DFT results

Crystal	System	Theory	Remark	ΔE vs. Pca2_1 [meV per formula unit]
antipolar Pbca ZrO₂ co-doped with 6.25% Y and 3.12% Si on the cation sublattice and charge-compensated by 1.56% vacancies on the O sublattice	fully relaxed Zr₂₉Y₂SiO₆₃ supercell, one special quasi-random structure	HSE06 on r2SCAN+rVV10 geometries	not checked against measurements	4.2
antipolar orthorhombic Pbca Hf₀.₅Zr₀.₅O₂ with a gallium cation fraction of 12.5% and a compensating oxygen-vacancy concentration of 3.12% of O sites	fully relaxed Hf₁₄Zr₁₄Ga₄O₆₂ supercell, one special quasi-random structure	DFT (r2SCAN)	not checked against measurements	23.5